Computed values

Ga<sub>2</sub>PAs (P3m1, no. 156), shear strain of +3% between the [11-20] and [1-100] directions / GFN1-xTB (tight binding) / lowest optical phonon at the zone centre (negative if imaginary) 58.66 cm⁻¹